bare NbN(100), recoil ejection of N from the surface, kick along the outward normal to the N atom, which has 5 N-Nb bonds to the surface and is outermost, 0.78 nm² cell at 0 K
functional: r²SCAN molecular dynamics
remark: not checked against measurements
outward E_kin of N after escape (estimate for 7.93 eV recoil): 0.22 eV
outward E_kin of N after escape (estimate for 10.35 eV recoil): 2.84 eV

bare TiN(100) surface, recoil ejection of N from the surface, N recoil perpendicular to and away from the surface, outermost site, 5 N–Ti surface bonds, cell area 0.71 nm², 0 K
functional: r²SCAN molecular dynamics
remark: not checked against measurements
outward E_kin of N after escape (estimate for 9.635 eV recoil): 0.37 eV
outward E_kin of N after escape (estimate for 12.01 eV recoil): 2.97 eV